LDA predicts that Ga4Al3As7 (Cm) (+1.2% biaxial strain in the (100) plane) has a unit-cell parameter a of 13.13 Å, a cell parameter along the b axis of 4.038 Å, a lattice parameter c of 12.08 Å, a mass density of 4.610 g/cm³, a nearest-neighbor distance averaged over all atoms of 2.443 Å and a shortest bond length from As to its first coordination sphere of 2.440 Å.